[PBE0-D3(BJ)] the gas-phase reaction Si(GeH3)(NMe2)3 → Si(NMe2)3 + GeH3: Si-Ge bond length to the leaving ligand in the reactant = 2.390 Å, total WMBO to the leaving ligand = 0.86, k_rel (relaxed force constant) of the bond undergoing dissociation = 150 N/m, net Bader charge on the leaving group in the reactant = -0.36 e, electronic dissociation energy to frozen fragments = 320 kJ mol⁻¹
[PBE0-D3(BJ)] gas-phase reaction Si(GeH3)Cl3 → SiCl3 + GeH3: Si-Ge bond length to the leaving ligand in the reactant = 2.362 Å, total WMBO to the leaving ligand = 0.90, k_rel (relaxed force constant) of the bond undergoing dissociation = 167 N/m, net Bader charge on the leaving group in the reactant = 0.08 e, electronic dissociation energy to frozen fragments = 308 kJ mol⁻¹